DFT results

With DFT (r2SCAN), we obtain for indium aluminum nitride (InAl5N6) (R3) a density of 4.141 g/cm3, an average nearest-neighbor distance of 1.908 Å, a cell length a of 5.503 Å, a c-axis length of 15.31 Å and an average of the 4 shortest interatomic distances from the N site of 1.939 Å.
With MACE-MPA-0+D3(BJ) (machine-learned potential), we obtain for ordered LiCl0.75Br0.25 (Pm-3m) a volume of 17.3 Å^3/atom.